r2SCAN+rVV10 gives H₆B₈O₁₅ in Aem2 a mean atomic volume of 6.9 Å³ per atom.
r2SCAN+rVV10 gives CoGaSn2Sb3 in Cm an E_form of 0.10 eV per atom.
r²SCAN gives AlSi in P2₁/m (nonmagnetic calculation) an E_form of 0.04 eV per atom.
r2SCAN+rVV10 gives Mg₂(SO₄)S in I4̄2d a crystal density of 2.26 g/cc, a formation energy ΔE_cp relative to the most competing phases of 158 meV atom⁻¹ and a cohesive energy of the solid of 4.59 eV per atom.